- Ti2IrNiSi2 (100) surface in No. 31, 7.4 Å slab: r2SCAN density of states within about 0.2 eV of the Fermi energy 0.722 states/eV per atom
- L12 PtNi3 (111) surface in No. 221, 8.3 Å slab: LDA work function Φ 5.4 eV